[r²SCAN] amorphous Ga2O3, O atom (bonded to 3 Ga; 2.63 Å from the defect) at an O vacancy with one H 3.0 Å away (charge -1; as H on metal; the missing O was bonded to 3 Ga; the metals nearest to the vacant site are Ga at 1.0 Å, Ga at 1.8 Å, Ga at 2.5 Å, Ga at 3.0 Å and Ga at 3.2 Å) (remark: not checked against measurements; a learned potential made the glass; metals trap two of the electrons; includes a lasting rearrangement of the glass; without the cell's charged background, about 0.2 eV higher per unit of positive charge; with the core hole its sign may differ): initial-state O 1s core-level shift (CLS) from the mean O binding energy in the defect-free film = -0.58 eV, initial-state contribution to the O 1s binding energy shift, referenced to the same atom with no defect present = -0.09 eV
[HISS] sphalerite (ZnS), P incorporated on the S sublattice (P_S), total magnetic moment 0 μB for q = +3 and 1 μB for q = +2 (remark: it has rearranged away from the named sites; a lower electronic state was found; one charge is never the lowest (negative U); such values missed their lab check): Franck–Condon shift dFC in charge state +3, from the geometry of charge state +2 = 1.39 eV, Franck–Condon shift dFC in charge state +2, from the geometry of charge state +3 = 2.46 eV
[r²SCAN + one-dimensional multiphonon theory with HSE06 coupling] diamond cubic Si (space group Fd-3m), F–Sn complex (F_i–Sn_Si), total spin moment of 1 μB in the 0 charge state and 0 μB in the -1 charge state, with a metastable structure in the 0 charge state (remark: one charge is never the lowest (negative U); from an extrapolated curve; near or past the s-wave limit, so it only shows fast capture; such values missed their lab check badly, and real capture can be far faster): hole-capture cross section of the -1 charge state at 300 K, direct multiphonon process = 4.1e-13 cm²
[r²SCAN on HSE06 geometries] wurtzite AlN (space group P63mc), B on Al's site next to Y on Al's site, charge -1, spin 1/2, about Cs symmetry, nucleus: Al with 4 N at 1.89 to 1.92 Å, 3.13 Å from the atom with the most spin, mean of 2 alike: aluminum-27 nuclear quadrupole coupling eQV_zz/h = -2.34 MHz, local spin population from Voronoi analysis = 0.017 electrons
[optB88-vdW on rev-vdW-DF2 geometries] clean Rh(111), ordered monolayer of the carboxylic acid C12H22O2 (R-COOH → RCOO* + ½ H2, R = undec-10-enyl), 4.02 molecules per square nanometre, with 1 in the computational cell (remark: this kind of calculation missed its lab check; such changes were mostly too negative; noisy by about 0.05 eV): Φ_coated − Φ_uncoated = -1.10 eV
[rev-vdW-DF2] Ru(EtCp)2 adsorbed on Al/Ru-terminated RuAl(110): ΔE_ZPE,ads = -0.09 eV, q_Bader(ads) = -0.05 e, adsorbate-induced work function change, one adsorbate per 1.77 nm² = -0.81 eV, highest harmonic vibrational frequency of the adsorbate = 3149 1/cm
[HSE] rutile GeO2 (space group P42/mnm), N on O's site next to Si on Ge's site, charge 0, spin 1/2, about C2v symmetry, nucleus: O with 1 Si at 1.80 Å and 2 Ge at 1.89 to 1.93 Å, 2.58 Å from the atom with the most spin, mean of 4 alike: principal component of A(¹⁷O) with the smallest absolute value = -0.49 MHz, oxygen-17 hyperfine interaction tensor eigenvalue with the middle absolute value = -0.65 MHz, ¹⁷O A-tensor eigenvalue of largest magnitude = -9.96 MHz, core-polarization contribution to the ¹⁷O isotropic hyperfine coupling constant = 2.22 MHz
[r²SCAN] alpha-Al2O3, Y–Hf complex (Y_Al–Hf_Al), q = +1 (remark: such values missed their lab check, which had only other elements): ΔEB(Al 2p) relative to the perfect crystal (initial state, mean of 3 atoms 3.0 Å from the defect centre) = 0.45 eV
[HSE] F-for-O substitution in amorphous Ga-Zn oxide with 1 Ga to every 2 Zn, average over 4 sites with 1 Ga and 3 Zn in the first shell of the replaced oxygen (remark: a learned potential made the glass; not checked against measurements): Fermi level, counted upwards from the conduction band minimum, at which the ion takes two electrons and parts into a neutral O vacancy and a distant ion (charge +1) = 0.14 eV
[r²SCAN] H interstitial near the interfaces of ZrO2 on SiO2 on Si(001), 0.7 Å into the amorphous SiO2 from interface 1, the upper (001) face of Si against SiO2, bonded to 2 Si at charge +1, bonded to 1 Zr at charge -1 (remark: one site in one model; its rebonding leaves an atom further out short of a bond; its depth differs with its charge; the same calculation in HSE06 missed its lab check): effective correlation energy U_eff at charge state 0 = -1.23 eV
[HSE06 on r²SCAN+rVV10 geometries] m-phase ZrO2 (P21/c) containing silicon at 3.12% and cerium at 3.12% of all cations, σ = 0, single SQS configuration, Zr30SiCeO64 (remark: not checked against measurements): E − E_Pca2_1 = -62.3 meV per formula unit
[r²SCAN ΔSCF] zinc-blende ZnSe (space group F-43m), Li on Zn's site, charge -1, atom: Se with 3 Zn at 2.41 Å and 1 Li at 2.47 Å, 2.5 Å from the defect (remark: such values missed their lab check, which had only other elements): Se 3d BE shift vs. pristine crystal = -0.72 eV, initial-state contribution to the Se 3d core-level shift relative to the perfect crystal = -0.82 eV, final-state contribution to the Se 3d core-level shift relative to the perfect crystal = 0.10 eV
[PBEsol on rescaled r²SCAN geometries] Al (space group Fm-3m), one bromine atom captured by a single vacancy, Br in 12-fold Al coordination (remark: not checked against measurements; the small cell strains the interstitial, raising its energy): binding energy of interstitial bromine to the vacancy excluding ZPE (positive for attraction) = 3.18 eV, zero-point-corrected vacancy binding energy E_bind of interstitial Br (ZPE from r2SCAN, positive when binding is favorable) = 3.20 eV
[rev-vdW-DF2] reaction AlH(CH3)2* → Al(CH3)2* + H* on Al-terminated θ-CuAl2(001) precovered with 2.2 hfac per nm², 1.83 nm² cell, hfac: hexafluoroacetylacetonate (remark: this method missed its lab check on clean surfaces' barriers; the layer has a lower arrangement that the search missed; counts from the reactant's rearranged layer; the search may have missed a lower arrangement of the layer; the clean surface's cell may differ in width): ΔEa,app (covered − clean), with gas-phase reference states = 0.20 eV
[r²SCAN+rVV10] H-covered 3C-SiC(001)-2×1, reaction NH3(g) + H* → NH2* + H2(g) (exchange with a surface group; the two bonds swap partners) at a surface Si atom, 1.52 nm² cell: d(N–Si) at the TS (bond formed) = 1.86 Å, d(H–H) at the TS (bond formed) = 1.39 Å, transition-state interatomic distance of the N–H bond broken in the reaction = 1.09 Å, transition-state interatomic distance of the Si–H bond broken in the reaction = 2.43 Å, minimum possible magnitude of the imaginary frequency at the saddle point = 141 1/cm
[harmonic transition-state theory on optB88-vdW//rev-vdW-DF2] CH2CNCH2* dissociating to CH2NCCH* + H* on Al/Cu-terminated η2-CuAl(001) (b < c < a) (remark: the same calculation in rev-vdW-DF2 missed its lab check on barriers): base-10 logarithm of the forward reaction rate constant in s⁻¹ at 200 °C = -2.5, base-10 logarithm of the forward reaction rate constant in s⁻¹ at 300 °C = 0.4, base-10 logarithm of the forward reaction rate constant in s⁻¹ at 400 °C = 2.5, log10 of the site-normalized backward rate constant in s⁻¹ at unit coverages, 300 °C = 1.1
[optB88-vdW on rev-vdW-DF2 geometries] clean (101) facet of anatase-phase TiO2, ordered monolayer of the phosphonic acid C12H24F3O3P (R-PO(OH)2 → RPO3H* + H*, R = 12,12,12-trifluorododecyl, H* on a surface anion), 3.45 molecules per square nanometre, with 2 in the computational cell (remark: this kind of calculation missed its lab check; such changes were mostly too negative): coating-induced work function change Δφ from the vacuum level shift under flat-band conditions = -0.01 eV
[HSE06 on r²SCAN geometries] BAs (F-43m) with C on 3.12% of the B sites (1.1×10²¹ cm⁻³), periodic array of neutral dopants, at the undoped r2SCAN lattice, no spin-orbit coupling (remark: not checked against measurements): penetration of the Fermi level into the rigid conduction band of the undoped host filled with as many electrons = 0.307 eV, rigid-band DOS at EF of the host at the same n-type carrier concentration = 6.7e+21 per eV per cm³
[PBEsol ΔSCF on r²SCAN+rVV10 geometries] bare (001) surface of monoclinic HfO2, Ge atom (in GeH3; bonded to 3 H, and to O of the surface) of reacted GeH4 (split into GeH3 (on O) and H (on Hf)), adsorption density 0.95 nm⁻² (remark: its lab check passed, but had no case like this; the surface is metastable, as it has a lower form; a 3p hole stands in for the 3d one; other products may be lower): Ge 3d5/2 core-level binding energy (CLBE, from the surface's pre-adsorption vacuum level, aligned to one measured peak) = 36.57 eV
[r²SCAN+rVV10 on r²SCAN geometries] Ru (space group P63/mmc), brittle cleavage along a (0001) sheet of Au solutes occupying Ru lattice sites, Au areal density 3.95 nm⁻², i.e. 1 per 4 in-plane primitive cells, uncharged cell, interlayer spacing 2.13 Å at the cut (remark: the same calculation in r2SCAN missed its lab check): change in relaxed work of separation per Au atom (bulk-to-surface segregation energy, negative if embrittling) = -1.71 eV, relative change in relaxed cleavage energy compared with the pristine crystal = -16.5 %
[HSE06 on r²SCAN geometries] InSb (F-43m) with Cd on 3.12% of the In sites (4.5×10²⁰ cm⁻³), periodic array of neutral dopants, at the undoped r2SCAN+rVV10 lattice, no spin-orbit coupling (remark: this method missed its lab check): shift of the absorption edge to higher energy = 0.391 eV, hole optical effective mass = 0.369 mₑ, Drude plasma frequency = 1.30 eV
[HSE] cubic In2O3, F–Ga complex (F_i–Ga_In), charge 0, spin 1/2, on the In site with 6 O at a mean 2.18 Å, about C1 symmetry, nucleus: In with 6 O at 2.12 to 2.32 Å, 2.32 Å from the atom with the most spin (remark: the isotropic part lacks core polarization): ¹¹⁵In isotropic hyperfine constant = -50.3 MHz, ¹¹⁵In dipolar hyperfine coupling T (A∥ = A_iso + 2T) = -1.97 MHz
[r²SCAN] TaC (space group Fm-3m), free-standing 2.9 nm thick (100) film, 13 atomic layers (remark: this method missed its lab check on elements' work functions): work function Φ = 3.59 eV
[DFT-LDA] parallel bilayer of GaSe-type GaTe midway between AbbA BccB and AbbA CaaC stacking, registry given bottom first, anions in caps (remark: not checked against measurements): energy referenced to the AbbA BccB configuration = 22.21 meV per unit cell, interlayer distance between facing atomic planes = 3.460 Å
[r²SCAN] O diffusion along the Σ13 (510)[001] symmetric tilt grain boundary in fcc Cu (remark: this method missed its lab check): E(substitutional O) − E(most stable O state there) = 0.23 eV, relative energy of interstitial O, referenced to the most stable O state there = 0.00 eV
[RPBE] diffusion of the interstitial H along the coincidence interface of Si-terminated CoSi2(111) with bcc Ta(110), matched at 5:8 surface cells, rotated by 24.7°, Ta strained by 0.5% and -1.5% (remark: the same calculation in r2SCAN missed its lab check; an idealized interface; the defect probably lies lower away from the interface): migration barrier along [-101] = 0.27 eV, migration barrier along [1-21] = 0.27 eV, migration barrier along the easiest direction, referenced to bulk = 0.06 eV, migration barrier in the easiest direction minus the bulk's, plus the segregation energy = -0.90 eV
[r²SCAN] amorphous In-Ga oxide (In:Ga = 1:1), O atom (bonded to 1 In and 2 Ga; to 2 In and 2 Ga without the defect; 3.89 Å from the defect) at an O vacancy (charge +2; the missing O was bonded to 3 Ga; nearest metals Ga at 2.2 Å, Ga at 2.2 Å, Ga at 2.8 Å, Ga at 2.9 Å and Ga at 3.5 Å) (remark: not checked against measurements; a learned potential made the glass; without the cell's charged background, about 0.2 eV higher per unit of positive charge; with the core hole its sign may differ): initial-state O 1s core-level shift (CLS) from the mean O binding energy in the defect-free film = 0.40 eV, initial-state contribution to the O 1s binding energy shift, referenced to the same atom with no defect present = 0.11 eV
[HSE] 2H-MoS2 (space group P63/mmc), O on S's site next to P on S's site, 2H polytype, at the measured lattice, charge -1, C3v symmetry, local vibrational mode: the 2nd highest of 3, 2-fold degenerate (remark: may lie within the host's longitudinal optical band): harmonic frequency = 495 1/cm
[harmonic transition-state theory on rev-vdW-DF2] Si3H8(ads) → SiH3SiHSiH3(ads) + H(ads) on Si-terminated NbSi2(10-12), CH3O-precovered at 7.8 nm⁻², simulation cell of 1.53 nm² in the surface plane (remark: this method missed its lab check on clean surfaces' barriers; the surface itself rearranges; an adsorbed state may be short-lived; it may split as it lands; the barrier may be too low, as DFT didn't follow the whole path): base-10 logarithm of the forward reaction rate constant in s⁻¹ at 200 °C = -8.3, base-10 logarithm of the forward reaction rate constant in s⁻¹ at 300 °C = -4.8, base-10 logarithm of the forward reaction rate constant in s⁻¹ at 400 °C = -2.3
[r²SCAN] a Si dangling bond (backed by three O) near the interface of SiO2 on Si(001) (model 4), 3.3 Å into the amorphous SiO2 from interface 1, total charge 0, reaction: Si• + H2O → Si-OH + H (remark: one path at one site in one model; the bonds that change differ from those named; a higher saddle may be missing; only one step of a longer route, starting from an intermediate; not checked against measurements): transition-state energy, ETS, with the bare neutral dangling bond and H2O in the gas phase as the energy zero = -0.05 eV
[RPBE//rev-vdW-DF2] the reaction Al(CH3)2Cl* → Al(CH3)Cl* + CH3* on Al/Sc-terminated Al3Sc(111) precovered with 2.5 Me-amd per nm², 2.03 nm² cell, Me-amd: N,N'-dimethylacetamidinate (remark: the layer rearranges into a higher form than its reference, and a lower one may exist): apparent activation barrier, referenced to the gas-phase reactant = 1.75 eV
[RPBE//rev-vdW-DF2] elementary step Al(CH3)F2* + * → AlF2* + CH3* on Pt(111) (remark: a bond is so stretched that an adsorbate may be little more than its pieces): energy barrier for the surface reaction from the adsorbed initial state = 0.04 eV